Calculated properties

Crystal & System & Functional & Remark & Transition-state energy (relative to the separated reactants) [eV] & Activation barrier (from the adsorbed state) [eV] & Shift of the transition-state energy by the inhibitor (inhibited less uninhibited surface, each at its best site) [eV] \\
\hline
OH-terminated amorphous SiO₂ (4.1 OH nm⁻²) & reaction Mo(CO)6 → Mo(CO)5* + CO at a full inhibitor layer of butylphosphonic acid (bound by BuPO3H2 + OH* → PC4H10O3* + H2O; 3.4 per nm²), less one molecule per cell,, 1.45 nm² cell & optB88-vdW//r2SCAN+rVV10 & not checked against measurements; from a constrained structure, not a true saddle; one patch of a glass that a learned potential made; the slab has a lower form & 1.14 & 2.40 & 1.00 \\